{"formula": "rock-salt MgO with 2 Y on Mg sites and 1 Mg vacancy in a 16-formula-unit supercell", "case": "stress-free C2 cell, most stable ordering found, pseudocubic frame with a ≤ b ≤ c, single-domain state at 0 K, strain held fixed", "xc": "r2SCAN+rVV10 with PBEsol's Born charges and ε∞", "remark": "this method missed its lab check; r2SCAN+rVV10 misses the rise in permittivity seen in real (Be,Mg)O films", "mean static permittivity": 13.1, "static permittivity along a": 11.6, "static permittivity along b": 13.9, "static permittivity along c": 13.9}
{"formula": "clean Ru(0001)", "case": "band of the C-C stretch of CH3 bonded to C (the 3rd highest in wavenumber of 4 such; one mode per cell) at the reacting site after the step SiH3(NiPr2) → SiH3* + NiPr2*, 1.0 nm² supercell", "xc": "rev-vdW-DF2", "remark": "such values missed their lab check in r2SCAN+rVV10; the product may have lower forms", "harmonic wavenumber [cm-1]": 823}
{"formula": "polar orthorhombic HfO2", "sg": "Pca2_1", "case": "Mg incorporated on the Hf sublattice next to Mg incorporated on the Hf sublattice, charge -1, spin 1/2, about C1 symmetry, nucleus: O with 1 O at 1.33 Å, 2 Mg at 2.25 to 2.30 Å and 1 Hf at 2.50 Å, 1.33 Å from the atom with the most spin", "xc": "PBEsol on HSE06 geometries", "remark": "this charge is never the stable one; the electron may be partly the host's own", "isotropic ¹⁷O hyperfine coupling a [MHz]": -12.2, "axial ¹⁷O hyperfine coupling b (A∥ = a + 2b) [MHz]": -60.9, "net spin on the atom (in its Voronoi cell) [electrons]": 0.359}
{"formula": "SiBr2Cl2_ad → SiBr2Cl_ad + Cl_ad on the (010) facet of ScSi terminated by both Sc and Si (axis lengths c < a < b)", "xc": "harmonic transition-state theory on rev-vdW-DF2", "remark": "this method missed its lab check on barriers; it probably has a faster way to split; only an estimate, as no saddle converged; a reactant or product has no intact minimum", "log10 of the backward rate constant in s⁻¹ (300 °C, per site at unit coverages)": -22.4}
{"formula": "C", "sg": "Fd-3m", "case": "Sn on C's site next to interstitial H, net spin 0 μB at charge +1 and 1 μB at charge 0", "xc": "HISS", "remark": "the pair isn't bound at some charges; this method missed its lab check", "transition level above valence band (+1/0) [eV]": 3.06, "transition level below conduction band (+1/0) [eV]": 2.96}
{"formula": "AlP (F-43m) with S on 6.25% of the P sites (1.5×10²¹ cm⁻³)", "case": "periodic array of neutral dopants, at the undoped r2SCAN lattice, no spin-orbit coupling", "xc": "TASK on r2SCAN geometries", "remark": "not checked against measurements", "band velocity relative to the undoped band's (corrected for the array's band folding, at the Fermi surface)": 1.03, "spectral weight kept by the unfolded band (at the Fermi surface) [%]": 94, "share of the band on S (at the Fermi surface) [%]": 4.1, "share of the band on the replaced atom before doping (at the Fermi surface) [%]": 2.9}
{"formula": "aqueous reaction NH2OH + H16O2Si10 (SMILES O[Si]1(O)[SiH]2[SiH2][SiH]3[SiH2][SiH]([SiH2]2)[SiH2][SiH]1[SiH2]3) → H19NO3Si10 (SMILES NO[Si](O)(O)[SiH]1[SiH2][SiH]2[SiH2][SiH2][SiH2][SiH]([SiH2]2)[SiH2]1)", "case": "un-ionized molecules at 1 M in pure water, without explicit solvation", "xc": "ωB97M-V/C-PCM//B3LYP-D4", "remark": "checked against only a few measurements", "Gibbs energy of reaction at 25 °C [kJ/mol]": -64.5}
{"formula": "clean Cu(100)", "case": "surface Cu atom (bonded to 8 Cu, and to O of the adsorbate; level with the adsorbate-free surface's top heavy atom; one of 4 alike) beside the adsorbed product of the step H2O → OH* + H* (H2O dissociates at a bond to H), adsorbed at a surface density of 0.99 × 10¹⁴ per cm²", "xc": "PBEsol ΔSCF on r2SCAN+rVV10 geometries", "remark": "the product may have lower forms", "core-level Cu 2p3/2 binding energy (from the Fermi level, calibrated to one measured line) [eV]": 932.38, "core-level Cu 2p3/2 binding-energy shift (relative to the substrate's own line) [eV]": -0.43}